- monoclinic Co$_3$In$_2$O$_8$(110) slab [No. 12], 9.9 Å thin film: DFT (PBEsol) net magnetic moment μ 0.23 Bohr magnetons per atom
- monoclinic Ga$_2$STe [No. 8], neutral Te on the S site (site 3 of 3), 36 atoms per supercell: HSE06+D3(BJ) calculated largest energy gap near the Fermi level 1.780 eV, calculated highest occupied to lowest unoccupied eigenvalue gap 1.780 eV
- cubic Ir$_3$Ru(111) slab [No. 221], 8.8 Å thin film: DFT (r2SCAN) average distance from each atom to its closest neighbor 2.650 Å, film thickness (nucleus to nucleus) 6.515 Å, minimum atomic pair distance r$_{min}$ 2.629 Å
- FeRhPdZn [F-43m]: HISS calculated band-gap energy 0.00 eV
- cubic HfMn$_4$V [No. 216], Ta dopant on a Hf site, substitution level 1/4: PET-OMat-S (machine-learned potential) substitutional energy 0.04 eV
- Y2Ni3Cu [P63/mmc], neutral Cu-on-Y antisite, 36-atom cell: DFT (r2SCAN) D(E) averaged from about 0.4 eV below to about 0.4 eV above E$_F$ 0.581 states/eV per atom
- Co$_2$Ni$_5$Pd$_2$, (100) thin film, ~10 Å thick, indexed on the ordered crystal's axes, outermost Co replaced by Fe: WC D(E) averaged from about 0.2 eV below to about 0.2 eV above E$_F$ 1.093 states/eV per atom, DOS spin polarization near E$_F$ -70.57 %, maximum local spin moment 3.286 μB
- In3AlAs2Sb2 [P3m1]: hybrid DFT (HSE06) calculated minimum direct band gap 0.153 eV
- tetragonal K$_2$NaNbSe$_4$(100) slab [No. 121], 4.0 Å thin film: DFT-LDA (remark: doubtful: it includes the strain energy of another functional's geometry) E$_{surf}$ 0.27 J/m^2
- Hf3Si, (111) film, about 7 Å thick, with Ni for the outermost Hf: DFT (r2SCAN) vacuum work function 4.64 eV
- tetragonal Mg$_2$PtSiSr(100) slab [No. 107], 11.0 Å thin film: SCAN+rVV10 vacuum work function 3.76 eV
- ScTi3 [Cmcm], (001) surface, 4.7 Å film: DFT-LDA (remark: doubtful: it includes the strain energy of another functional's geometry) E$_{surf}$ 1.83 J/m^2
- monoclinic AlCoCu(100) slab [No. 11], 15.4 Å thin film: HSE03 (remark: doubtful: it includes the strain energy of another functional's geometry) E$_{surf}$ 1.73 J/m^2
- monoclinic Pd$_8$PtSr$_3$ [No. 12], Cd dopant on a Pd site (7-fold site), substitution level 1/24: hybrid DFT (HSE06) substitutional energy -0.57 eV
- triclinic F$_2$Mo$_3$N$_{16}$Sc$_{15}$ [No. 1], far configuration: DFT (r2SCAN) D(E) averaged from about 0.4 eV below to about 0.4 eV above E$_F$ 0.305 states/eV per atom, energy of the pair relative to the two isolated defects 0.246 eV
- orthorhombic Ca$_3$Ge$_2$Sr(110) slab [No. 26], 8.5 Å thin film: HSE12s electron affinity (EA) 2.24 eV